Computed values

r²SCAN run on CuNi2Co (11-20) in #166, 4.9 Å thick film finished: mean NN distance = 2.383 angstrom, film thickness (nucleus to nucleus) = 3.664 angstrom, shortest interatomic distance = 2.353 angstrom
r²SCAN run on AlPt2Y3Mg3 (10-10) in #189, 12.9 Å thick film finished: mean NN distance = 2.790 angstrom, film thickness (nucleus to nucleus) = 11.61 angstrom, shortest interatomic distance = 2.665 angstrom
r²SCAN run on AlAg2Ti (110) in #123, 6.3 Å thick film finished: mean NN distance = 2.726 angstrom, film thickness (nucleus to nucleus) = 4.456 angstrom, shortest interatomic distance = 2.673 angstrom
GGA-PBEsol run on BiAgBa (11-20) in #194, 4.9 Å thick film finished: mean NN distance = 2.949 angstrom, film thickness (nucleus to nucleus) = 2.712 angstrom, shortest interatomic distance = 2.782 angstrom
r²SCAN run on Ba2SrGa in P4/mmm, (110) surface, 5.8 Å film finished: mean NN distance = 3.536 angstrom, film thickness (nucleus to nucleus) = 3.110 angstrom, shortest interatomic distance = 3.330 angstrom
r²SCAN run on Ni5Pd2Pt2 (100) in #12, 10.4 Å thick film finished: mean NN distance = 2.453 angstrom, film thickness (nucleus to nucleus) = 9.415 angstrom, shortest interatomic distance = 2.320 angstrom
r²SCAN run on Hf2CuZn6 in P-3m1, (0001) surface, 11.1 Å film finished: mean NN distance = 2.538 angstrom, film thickness (nucleus to nucleus) = 9.315 angstrom, shortest interatomic distance = 2.439 angstrom
r²SCAN run on WRuO5 (110) in #38, 5.4 Å thick film finished: mean NN distance = 1.781 angstrom, film thickness (nucleus to nucleus) = 7.077 angstrom, shortest interatomic distance = 1.656 angstrom
GGA-PBEsol run on dimanganese arsenide (110) in #216, 7.7 Å thick film (remark: doubtful) finished: mean NN distance = 2.331 angstrom, film thickness (nucleus to nucleus) = 6.088 angstrom, shortest interatomic distance = 2.274 angstrom
GGA-PBEsol run on PdMnYSi2, (100)-cut slab, ≈8 Å thick, Mn → Fe substitution at the outermost Mn sites (remark: doubtful) finished: mean NN distance = 2.451 angstrom, thickness between the outermost atoms = 6.229 angstrom, nearest-neighbor distance between a substituted site and the rest of the film = 2.257 angstrom
r²SCAN run on zinc tungstate (001) in #14, 7.7 Å thick film finished: mean NN distance = 1.854 angstrom, film thickness (nucleus to nucleus) = 6.924 angstrom, shortest interatomic distance = 1.760 angstrom
GGA-PBEsol run on uranium tetraaluminide (100) in #74, 4.3 Å thick film (remark: not the ground state) finished: mean NN distance = 2.787 angstrom, film thickness (nucleus to nucleus) = 2.445 angstrom, shortest interatomic distance = 2.719 angstrom